Simulation summary

ordered Sn$_{0.125}$Si$_{0.875}$C (R3m), -1% strain applied along the [11$\bar{2}$0] axis / DFT (PBE) (remark: doubtful: the gap is so narrow that the bands may be inverted) / hole conductivity effective mass (directional harmonic mean) 0.620 m₀